Calculated properties

Crystal	Case	Method	Remark	Result
clean (111) facet of Cu	reaction Hf(NMe2)4 → C8H23HfN4* + H* (by C-H scission; Hf(NMe2)4 = tetrakis(dimethylamido)hafnium) at a full inhibitor layer of octylphosphonic acid (bound by OctPO3H2 → PC8H18O3* + ½ H2; 5.4 per nm²), less one molecule per cell,, 1.48 nm² surface unit cell, gas-phase pressure of 10 Pa	transition-state theory on rev-vdW-DF2//r2SCAN+rVV10	not checked against measurements; from a constrained structure, not a true saddle; the final products' energy is unknown; the inhibitors move aside, over an unknown barrier; the reference layer relaxed to a lower form; with estimated vibrations	log10 of the net rate per site in s⁻¹, ignoring competing reactions (150 °C) -61.6; log10 of the net rate per site in s⁻¹, ignoring competing reactions (250 °C) -50.8; log10 of the net rate per site in s⁻¹, ignoring competing reactions (350 °C) -43.5
aminated monoclinic HfO2(001) surface with 3.8 NH2 and 3.8 OH groups per nm² (all in bridging sites)	reaction N-H* + Ru(EtCp)2 → N-Ru(EtCp)* + EtCpH (Ru(EtCp)2 = bis(ethylcyclopentadienyl)ruthenium), 1.06 nm² surface unit cell	r2SCAN+rVV10	not checked against measurements; the slab has a lower form	reaction energy (from the separated reactants to the adsorbed products) 0.93 eV; reaction energy (from the separated reactants to the separated products) 1.72 eV; desorption energy of the gaseous product 0.79 eV
W native oxide, modeled as a-WO3 with 4.1 OH/nm²	bis(ethylbenzene)molybdenum adsorbed, 1.46 nm² surface unit cell, gas-phase pressure of 10 Pa	transition-state theory on r2SCAN+rVV10	not checked against measurements; an electron probably moves on adsorption; one patch of a glass that a learned potential made; the adsorbed molecule is an ion	log10 of the equilibrium fractional coverage by the intact molecule, ignoring reactions (250 °C) 0.0
clean (110) facet of W	reaction MoO2Br2 → MoO2Br* + Br* at a full inhibitor layer of butanethiol (bound by BuSH → C4H9S* + ½ H2; 6.1 per nm²), 1.48 nm² surface unit cell	r2SCAN+rVV10	not checked against measurements; the inhibitors move aside, over an unknown barrier	reaction energy (from the separated reactants to the adsorbed products) -1.04 eV
bare TiN(100)	reaction C12H28NSi* → CH3* + C11H25NSi* at a full inhibitor layer of (dimethylamino)dimethyl(octyl)silane (bound by SiMe2(nOct)(NMe2) → SiC12H28N* + ½ H2; 1.1 per nm²), 1.78 nm² cell	optB88-vdW//r2SCAN+rVV10	r2SCAN+rVV10 missed its lab check on layers' densities and losses; the products may lie far above their lowest places	reaction energy (to the adsorbed products) 1.86 eV
amorphous SiO2 with 4.1 OH/nm²	reaction O-H* + Ru(EtCp)2 → O-Ru(EtCp)* + EtCpH (Ru(EtCp)2 = bis(ethylcyclopentadienyl)ruthenium) at a full inhibitor layer of (dimethylamino)dimethyl(octyl)silane (bound by SiMe2(nOct)(NMe2) + H* → SiC10H23* + C2H7N; 2.8 per nm²), less one molecule per cell,, 1.45 nm² surface unit cell, gas-phase pressure of 10 Pa	transition-state theory on rev-vdW-DF2//r2SCAN+rVV10	not checked against measurements; one patch of a glass that a learned potential made; the reference layer relaxed to a lower form; the separated products may be too high; the slab has a lower form; with estimated vibrations	Arrhenius activation energy of desorption of the gaseous product (250 °C) 0.87 eV; log10 of the rate constant of desorption of the gaseous product in s⁻¹ (250 °C) 12.1
clean (110) facet of Mo	(cyclopentadienyl)indium adsorbed on a full inhibitor layer of butanethiol (bound by BuSH → C4H9S* + ½ H2; 5.9 per nm²), less one molecule per cell,, 1.54 nm² surface unit cell	optB88-vdW//r2SCAN+rVV10	not checked against measurements	molecular adsorption energy (negative if bound) -0.46 eV
native oxide of molybdenum, modeled as amorphous MoO3 with 4.1 OH per nm²	MoO2Cl2 adsorbed on a full inhibitor layer of ethanol (bound by EtOH + OH* → C2H5O* + H2O; 3.4 per nm²), less one molecule per cell,, 1.46 nm² surface unit cell	r2SCAN+rVV10	one patch of a glass that a learned potential made	shortest distance from the molecule's Mo to the surface's O 2.43 Å; height of the precursor's Mo above the undisturbed layer's top heavy atom -1.5 Å; net Bader charge of the adsorbed molecule -0.01 e